[transition-state theory on HSE06-D3(BJ)//r2SCAN+rVV10] α-cristobalite SiO2(101) with 4.9 single silanols per nm², reaction O-Si(SiCl3)Cl2* + NH3 → O-SiCl2(NH2)* + SiHCl3 (co-reactant's ligand exchange; following O-H* + Si2Cl6 → O-Si(SiCl3)Cl2* + HCl; the grafted Si is bonded to one O of the surface; SiCl3 = trichlorosilyl), 1.63 nm² cell (remark: r2SCAN+rVV10 missed its lab check on barriers): log10 of the rate constant of crossing the barrier in s⁻¹ (from the adsorbed state, 300 °C) = 3.2, log10 of the rate constant of crossing the barrier in s⁻¹ (from the adsorbed state, 400 °C) = 4.6